| compound | symmetry | system | method | remark | mean electron effective mass [m_e] |
|---|---|---|---|---|---|
| Sn<sub>9</sub>Si<sub>3</sub>O<sub>16</sub> | No. 21 | - | DFT (PBE) | - | 0.46 |
| Ta<sub>2</sub>LiKO<sub>6</sub> | No. 146 | at 3 GPa | DFT (PBEsol) | doubtful | 1.49 |